When a Hf atom (in C12H29HfN3; bonded to 3 N, and to 2 O of the surface) of the adsorbed product of the step O-Hf(NEt2)3* + H → O-Hf(NEt2)2(NEtCHMe)* + H2 (earlier: Hf(NEt2)4 binds at O-H and loses NEt2 as HNEt2) on (101) surface of α-cristobalite SiO₂ with a single-silanol density of 4.9 nm⁻² (surface coverage 0.61 nm⁻²) is calculated with PBEsol ΔSCF on r2SCAN+rVV10 geometries (remark: not checked against measurements; the product may have lower forms; less sure for a transition metal in a compound), the core-level Hf 4f7/2 binding-energy shift (relative to Hf bonded to 4 N in gaseous Hf(NEt2)4) is 0.73 eV.
We ran ωB97M-V//ωB97X-D3(BJ) on the entrance-channel complex of the gas-phase CuCl + SiH₂Cl₂ → Cu(SiHCl₂) + HCl silylation (singlet state) (remark: not checked against measurements) and found that its enthalpy relative to the separated reactants at 298 K is -80.0 kJ mol⁻¹.
We ran LAK on r2SCAN geometries on a Ga atom (bonded to 4 O; 3.82 Å from the defect) at an O vacancy holding two H (charge 0; as two H on metals; the missing O was bonded to 1 In and 2 Ga; nearest metals Ga at 1.6 Å, In at 2.2 Å, Ga at 2.5 Å, Zn at 2.9 Å and Ga at 3.6 Å) in InGaZnO₄ (amorphous, low density, 5.53 g/cm³) (remark: such values missed their lab check; a learned potential made the glass) and found that its C_Q(⁷¹Ga) is -10.8 MHz.
We ran harmonic transition-state theory on rev-vdW-DF2 on the conversion of adsorbed CCHO and adsorbed oxygen into adsorbed CCO and adsorbed OH on Mo(111) (remark: this method missed its lab check on barriers) and found that its log10 of the forward rate constant in s⁻¹ at 200 °C, per site at unit coverages is 0.3, its log10 of the forward rate constant in s⁻¹ at 300 °C, per site at unit coverages is 2.5, its log10 of the forward rate constant in s⁻¹ at 400 °C, per site at unit coverages is 4.0 and its log10 of the reverse rate constant in s⁻¹ at 300 °C, per site at unit coverages is 4.9.
When SiHCl3 adsorbed on Si(100)-(2×1), with one F on each dimer atom (coverage 0.85 per nm², reacted: split into SiHFCl2 (with F from the surface, unbound) and Cl (on Si), 1 Si-Cl bond opened) is calculated with ωB97M-V//r2SCAN+rVV10 (remark: not checked against measurements; other products may be lower), the reactive adsorption energy relative to the gas-phase molecule (negative = exothermic) is -0.75 eV.
We ran r2SCAN+rVV10 on CO/porous h-BN (one molecule, free-standing monolayer, one six-atom ring removed, one H on each of the 6 pore-edge atoms) (in its physisorption well on the way in) and found that its computed HOMO–LUMO gap at the Γ point in a periodic sheet of 72 atoms is 4.09 eV.
We ran HISS on Ti replacing Hf in HfO₂ (Pca2₁) (total magnetization (μB): 1 for q = +1, 0 for q = 0) (remark: the same atoms are lower as another defect; such values missed their lab check) and found that its Franck–Condon energy EFC in final charge state +1, from the ground-state geometry of initial charge state 0 is 1.37 eV, its Huang-Rhys parameter for charge state +1, from the relaxed geometry of charge state 0 is 41, its effective phonon energy ħΩ in charge state +1, along the +1/0 configuration coordinate is 28 meV, its Franck–Condon energy EFC in final charge state 0, from the ground-state geometry of initial charge state +1 is 1.47 eV, its Huang-Rhys parameter for charge state 0, from the relaxed geometry of charge state +1 is 43 and its effective phonon energy ħΩ in charge state 0, along the +1/0 configuration coordinate is 30 meV.
When the gas-phase reaction SbCl3(NH3) → SbCl3 + NH3 is calculated with a collision-limit estimate on ωB97M(2)//PBE0-D3(BJ) (remark: not checked against measurements; at the collision or kT/h limit), the log₁₀ of the upper-bound high-pressure-limit rate coefficient in s⁻¹ at 400 °C is 13.1.
We ran harmonic transition-state theory on RPBE//rev-vdW-DF2 on the elementary step cyclo[C(CHC)CHCHCHCH]* + O* -> cyclo[C(CHC)CCHCHCH]* + OH* on the Ir(111) surface (remark: the barrier may be too low, as DFT didn't follow the whole path) and found that its log10 of the forward rate constant in s⁻¹ at 200 °C, per site at unit coverages is -2.1, its log10 of the forward rate constant in s⁻¹ at 300 °C, per site at unit coverages is 0.6, its log10 of the forward rate constant in s⁻¹ at 400 °C, per site at unit coverages is 2.4 and its log10 of the reverse rate constant in s⁻¹ at 300 °C, per site at unit coverages is 7.0.
We ran r2SCAN+rVV10 on the reaction O-[C5H13O2Si]* + HfCl4 → O-HfCl3* + [C5H13O2Si]Cl at a full inhibitor layer of trimethoxy(propyl)silane (bound by Si(nPr)(OMe)3 + H* → SiC5H13O2* + CH4O; 1.6 per nm²), less one molecule per cell, on amorphous Ta2O5 with 4.7 OH per nm² (1.27 nm² cell) (remark: one patch of a glass that a learned potential made; the slab has a lower form) and found that its r‡(Si–Cl) for the reacting atoms is 2.38 angstrom, its r‡(Hf–O) for the reacting atoms is 2.17 angstrom, its r‡(Si–O) for the reacting atoms is 1.82 angstrom and its r‡(Hf–Cl) for the reacting atoms is 3.03 angstrom.
We ran HSE06 at r2SCAN's lattice on interstitial H next to Zn replacing Al in AlN (charge state 0, C_3v symmetry) and found that its H-N bond distance at the defect site is 1.009 angstrom.
We ran harmonic transition-state theory on rev-vdW-DF2 on CNH₂* → NH₂* + C* on N/Ti-terminated TiN(100) (remark: this method missed its lab check on barriers) and found that its log10 k_fwd (s⁻¹) at 200 °C is 6.9, its log10 k_fwd (s⁻¹) at 300 °C is 8.1, its log10 k_fwd (s⁻¹) at 400 °C is 9.0 and its log10 of the reverse rate constant in s⁻¹ at 300 °C, per site at unit coverages is 6.8.
We ran rev-vdW-DF2//r2SCAN+rVV10 on the reaction SiH(NMe2)3 → Si(NMe2)3* + H* (SiH(NMe2)3 = tris(dimethylamino)silane) at a full inhibitor layer of aniline (bound by aniline → C6H6N* + ½ H2; 1.9 per nm²), less one molecule per cell, on bare ruthenium(0001) (A = 1.57 nm² per cell) (remark: not checked against measurements) and found that its reaction energy before product desorption, relative to the separated reactants is -2.62 eV.
When an In atom (with a share of the trapped electrons; neighbours O at 2.08, 2.19 and 2.37 Å; nearest metal Ga at 2.71 Å; 2.96 Å from the defect) at an O vacancy holding one H (charge -1; as H on metal; the missing O was bonded to 1 In and 2 Ga; nearest metals Ga at 1.8 Å, Ga at 2.0 Å, Ga at 2.8 Å, In at 3.0 Å and Zn at 3.3 Å) in amorphous In-Ga-Zn oxide (In:Ga:Zn = 1:3:2) is calculated with r2SCAN (remark: such values missed their lab check, which had only other elements; a learned potential made the glass; metals trap two of the electrons, and in HSE06 such forms are almost never as stable as charge +1; includes a lasting rearrangement of the glass; the sign means little, as η is near 1), the ¹¹⁵In NQCC (C_Q) is 412 MHz and the asymmetry parameter η of the electric field gradient tensor is 0.91.
We ran r2SCAN on Au-for-Ta substitution in amorphous Cu₅₀Ta₅₀ (mean value over the sites sampled) (remark: this method missed its lab check; a learned potential made the glass; only 2 sites gave a value; sites were chosen for an easy hop of the host's atom) and found that its relative activation energy for vacancy hopping vs Ta (barrier difference less binding) is 0.06 eV.
We ran RPBE on r2SCAN+rVV10 geometries on a short-circuited metal-insulator-metal stack (metal: Al(111), insulator: wurtzite Al₀.₆₇Sc₀.₃₃N(0001)) (8 cation planes thick, ordered alloy with zigzag chains of the rarer cation, fcc Al strained to fit the film, abrupt single-domain model, with 1/3 N added for each outermost cation at its top interface) (remark: not checked against measurements; an electrode reconstructed) and found that its Δ[(φn,top + φn,bottom)/2] between polarization states (up − down) is -0.12 eV and its energy asymmetry between the polar states, E(Pup) − E(P_down) is 0.16 J/m^2.
We ran HSE06 on r2SCAN+rVV10 geometries on Ti-doped tetragonal Hf₀.₅Zr₀.₅O₂ (P42/nmc) with 6.25% of the cation sites substituted (in-plane cell vectors of the polar phase's (001) plane scaled by -1% biaxial strain, own orientation of lowest energy, one special quasi-random Hf₁₅Zr₁₅Ti₂O₆₄ cell) (remark: the same calculation in r2SCAN+rVV10 missed its lab check) and found that its relative energy (polar Pca2_1 film = 0) is 38.1 meV per formula unit.
When the abstraction reaction GeCl₄ + SiH₃ → GeCl₃ + SiH₃Cl in the gas phase is calculated with transition-state theory with Eckart tunneling on r2SCAN-D4//ωB97X-D3(BJ), the log10 k_HPL at 100 °C (k in cm³/molecule/s) is -12.9, the log10 k_HPL at 200 °C (k in cm³/molecule/s) is -12.8, the log10 k_HPL at 300 °C (k in cm³/molecule/s) is -12.6 and the log10 k_HPL at 400 °C (k in cm³/molecule/s) is -12.5.
When In replacing Al in Al₇BN₈ (Cm) (ordered alloy, Wyckoff position 4b coordinated by 4 N atoms at 1.90 Å on average, using elemental reservoirs) is calculated with r2SCAN with HSE06 band edges (remark: not checked against measurements), the energy of defect formation with the Fermi level at the gap centre is 3.62 eV and the favored charge state for the Fermi level at the gap center is 0.00 e.
We ran HSE06 on a vacancy of Hf next to a vacancy of O in HfZrO4 (Pc) (an ordered alloy, in its lowest form at each charge) (remark: the supercell may bias an open shell's anisotropy; a doubtful electronic state; not checked against measurements) and found that its hydrostatic strain-induced shift in formation energy for charge state q = -3 at ΔV/V = -1.5%, with EF at the valence band maximum is 134 meV, its hydrostatic strain-induced shift in formation energy for charge state q = -3 at ΔV/V = +1.5%, with EF at the valence band maximum is -144 meV, its strain-induced shift in formation energy under -2% in-plane biaxial strain on (001), q = -3, EF = E_VBM is -8 meV, its strain-induced shift in formation energy under +2% in-plane biaxial strain on (001), q = -3, EF = E_VBM is -183 meV, its ΔE^f (q = -3, EF = Ev, σ ∥ [100], ε = -1%) is -55 meV and its ΔE^f (q = -3, EF = Ev, σ ∥ [100], ε = +1%) is 35 meV.
When HfCl4 adsorbed on a full inhibitor layer of trimethoxy(propyl)silane (bound by Si(nPr)(OMe)3 + H* → SiC5H13O2* + CH4O; 2.3 per nm²), less one molecule per cell, on hydroxylated m-ZrO₂(1̄11) with 4.5 bridging OH/nm² (1.33 nm² surface unit cell, gas-phase pressure of 10 Pa) is calculated with transition-state theory on rev-vdW-DF2//r2SCAN+rVV10 (remark: not checked against measurements; with estimated vibrations), the log10 θ_mol,eq (fractional, non-reactive) at 250 °C is 0.0.
We ran PBE0-D3(BJ) on gaseous InMe2(NEtMe) and found that its molecular dipole is 0.77 D, its HOMO level is -5.63 eV, its computed HOMO–LUMO gap is 5.05 eV, its zero-point correction is 473.7 kJ mol⁻¹, its standard molar entropy at 298 K is 466 J/(mol K) and its harmonic wavenumber of the strongest infrared band is 2958 cm⁻¹.
We ran scalar-relativistic r2SCAN on an isolated pair of neutral Si and Cs atoms (lowest electronic state found, relative to the separate atoms) (remark: not checked against measurements) and found that its interatomic potential at 0.6 Å is 842.4 eV, its interatomic potential at 0.7 Å is 513.7 eV, its interatomic potential at 0.8 Å is 324.1 eV, its interatomic potential at 0.9 Å is 215.8 eV, its interatomic potential at 1 Å is 149.9 eV and its interatomic potential at 1.1 Å is 106.5 eV.
When a Ga atom (neighbours O at 1.81, 1.81 and 1.85 Å; H at 1.71 Å; nearest metal Ga at 3.09 Å; 1.71 Å from the defect) at interstitial H (charge 0; as H on metal; nearest metals Ga at 1.7 Å, Ga at 2.7 Å, In at 2.9 Å, Ga at 3.0 Å and Ga at 3.1 Å) in amorphous 1:2:1 indium-gallium-zinc oxide is calculated with LAK on r2SCAN geometries (remark: a learned potential made the glass; this form is never the stable one in HSE06), the atomic s spin population ρs in the PAW sphere is -0.013 electrons, the p-orbital spin population in the atom's PAW sphere is 0.035 electrons and the d-projected spin population within the atomic PAW sphere is 0.033 electrons.